r2SCAN predicts that the (101) surface of KZr2N3 (I4/mmm) has a surface energy of 1.2 J/m2. r2SCAN gives the (210) surface of LiScC (F-43m) (remark: may be polar) a surface energy of 1.8 J/m2. r2SCAN gives the (105) surface of Ti2RuPd2 (I4/mmm) a surface energy of 2.1 J/m2. PBEsol predicts that the (001) surface of YPa3N4 (P4/nmm) has a surface energy of 1.3 J/m2. r2SCAN predicts that the (001) surface of V5W3Re10Al2 (I4/mmm) has a surface energy of 3.5 J/m2. r2SCAN gives the (110) surface of AgZn2AlO4 (Pmn21) a surface energy of 0.8 J/m2. r2SCAN predicts that the (211) surface of ThAl3 (Pm-3m) has a surface energy of 0.8 J/m2. r2SCAN gives the (203) surface of Ti4WC4N (Cmcm) a surface energy of 3.2 J/m2. r2SCAN predicts that the (320) surface of LaYN2 (Pna21) has a surface energy of 1.1 J/m2. r2SCAN+rVV10 gives the (01-12) surface of SrMg2N2 (P-3m1) a surface energy of 1.2 J/m2. r2SCAN predicts that the (010) surface of TaNi2Ru (Ama2) (no spin) has a surface energy of 2.6 J/m2. r2SCAN predicts that the (10-1) surface of Ca3YSc8O16 (Pm) has a surface energy of 1.4 J/m2. r2SCAN predicts that the (100) surface of Ba2LaSF5 (P4/nmm) has a surface energy of 0.5 J/m2. r2SCAN gives the (001) surface of Mg2SeS (Pnma) a surface energy of 0.5 J/m2. r2SCAN gives the (010) surface of BiGe7O15F (P1) (remark: may be polar) a surface energy of 0.8 J/m2. r2SCAN predicts that the (20-21) surface of Ta4PtZn2 (P6222) has a surface energy of 2.5 J/m2. r2SCAN predicts that the (301) surface of Na14Li (P42/mnm) (remark: perhaps lowered by a distortion) has a surface energy of 0.2 J/m2. LDA gives the (101) surface of PrNiGe3 (I4mm) (no spin) a surface energy of 1.2 J/m2. r2SCAN+rVV10 predicts that the (21-30) surface of hcp Xe (P63/mmc) has a surface energy of 0.1 J/m2. r2SCAN+rVV10 gives the (0001) surface of BSe (R3m) a surface energy of 0.1 J/m2. r2SCAN+U+rVV10 gives the (010) surface of CuReO4 (Pbcn) a surface energy of 0.3 J/m2. r2SCAN gives the (001) surface of Hf2Ta4Rh7Sb6As (P1) (remark: may be polar) a surface energy of 1.7 J/m2. r2SCAN predicts that the (210) surface of TiW2Au (P42/mmc) has a surface energy of 2.6 J/m2. r2SCAN+rVV10 gives the (011) surface of K2CuVSe4 (Fddd) a surface energy of 0.3 J/m2. r2SCAN+rVV10 gives the (12-35) surface of CuGe6Te7 (R3) a surface energy of 0.4 J/m2. r2SCAN predicts that the (210) surface of YPd (P213) (remark: perhaps lowered by a distortion) has a surface energy of 0.9 J/m2. r2SCAN predicts that the (116) surface of TiV2Tc2 (I4/mmm) has a surface energy of 3.1 J/m2. r2SCAN predicts that the (20-1) surface of Ca9Lu2O12 (C2/m) (remark: may be polar) has a surface energy of 1.4 J/m2. r2SCAN predicts that the (100) surface of Be8BCl3F16 (Imm2) (remark: perhaps lowered by a distortion) has a surface energy of 0.5 J/m2. r2SCAN predicts that the (112) surface of La3InO6 (P21/c) has a surface energy of 0.9 J/m2. r2SCAN gives the (11-1) surface of Li3CuGa4Si8O24 (C2) a surface energy of 1.2 J/m2. r2SCAN gives the (010) surface of B4As3P (Pmn21) a surface energy of 1.3 J/m2.